DFT results

[PBEsol ΔSCF on r2SCAN geometries] α-quartz SiO2 [P3221], Mg on Si's site next to S on O's site, charge +2, atom: S with 2 O at 1.60 to 1.61 Å and 1 Si at 2.45 Å, part of the defect (remark: such values missed their lab check, which had only other elements): S 2p core-level shift with respect to S_O in the 0 charge state = 6.14 eV
[PBEsol ΔSCF on r2SCAN geometries] diamond cubic Si [Fd-3m], S on Si's site, charge +2, atom: S with 4 Si at 2.43 Å, part of the defect (remark: such values missed their lab check, which had only other elements; one k-point can split like atoms by about 0.3 eV; less sure, as charge may have moved towards the hole): S 2p core-level shift with respect to S_Si in the 0 charge state = 1.26 eV